We ran DFT-r2SCAN on CsCd4As3 (space group P4/mmm) and found that its heat of formation is -0.37 eV/atom.
We ran DFT-r2SCAN on AgCu2S2 (silver copper sulfide) (space group P-421m) and found that its heat of formation is -0.19 eV/atom.
When the Ba-Sr-Pt compound BaSrPt (space group R3m) is calculated with DFT-r2SCAN, the heat of formation is -0.70 eV/atom.
When RhBe2 (space group I4/mmm) is calculated with DFT-r2SCAN, the heat of formation is -0.54 eV/atom.
We ran r²SCAN+rVV10 on ZrBeSi (space group P-6m2) and found that its heat of formation is -0.80 eV/atom.
When Ag5PSe4Cl2 (space group Amm2) is calculated with r²SCAN+rVV10, the heat of formation is -0.33 eV/atom.
When ScZr3S6 (space group C2/m) is calculated with DFT-r2SCAN, the heat of formation is -1.94 eV/atom.
When CsNbN2 (space group Fd-3m) is calculated with DFT-r2SCAN, the heat of formation is -1.01 eV/atom.
We ran DFT-r2SCAN on the La-Au-In compound LaAu5In (space group I-4m2) and found that its heat of formation is -0.57 eV/atom.
We ran DFT-r2SCAN on Sr2CuNS (space group P4/mmm) and found that its heat of formation is -1.20 eV/atom.
We ran DFT-r2SCAN on Sr2NbN3 (strontium niobium nitride) (space group Cmc21) and found that its heat of formation is -1.29 eV/atom.
We ran r²SCAN+rVV10 on yttrium trichloride (space group P63/m) and found that its heat of formation is -2.70 eV/atom. Experimentally, YCl3 (C2/m) has a formation enthalpy of -1000 kJ/mol (single crystal, 298 K).